Zr3Mo3C2N4 (space group P3m1, #156); PET-MAD-S 1.6 (machine-learned potential); elastic constant C44 164.4 GPa; Poisson's ratio (Hill average) 0.258; longitudinal speed of sound in a polycrystal 7.724 km/s; transverse speed of sound in a polycrystal 4.409 km/s; elastic Debye temperature 646.2 K
Zn4Se3Te (space group Cm); LDA; mean distance from the Zn site to its 4 nearest neighbours 2.465 Å
PbSe, sheet; PBE; ionization energy 4.50 eV
HgPbS2 (space group P-6m2, #187); rev-vdW-DF2; volume 32.5 Å³ per atom
Hf2Ru2VN5 (space group I4/mmm, #139), on the lattice of Hf2Ti2VN5; PBEsol; magnetic moment 0.09 μB per atom
GeSi9C2 (space group Cm), -3% biaxial strain in the (010) plane; r2SCAN; density of states within about 0.4 eV of the Fermi level 0.085 states/eV per atom; energy relative to the unstrained cell 25.66 meV/atom; mean in-plane stress, positive in tension -8.243 GPa
YGa2InN4 (space group P2/m, #10); PBEsol; theoretical smallest direct gap 0.281 eV
LiPd4AgAl2 (space group R-3m, #166); PET-OMat-S (machine-learned potential); formation energy -0.67 eV per atom